Computed values

Within TASK, 2H-WSeS is found to have a calculated energy difference ΔE_g between the smallest direct and fundamental band gaps in TASK of 0.53 eV. hexagonal InGePS in P63mc was studied in TASK, where its calculated energy difference ΔE_g between the smallest direct and fundamental band gaps in TASK equals 0.22 eV. Within TASK, alpha-ZrNCl in Pmmn is found to have a calculated energy difference ΔE_g between the smallest direct and fundamental band gaps in TASK of 0.00 eV. orthorhombic SnO2 in Pnma was studied in TASK, where its calculated energy difference ΔE_g between the smallest direct and fundamental band gaps in TASK equals 0.00 eV.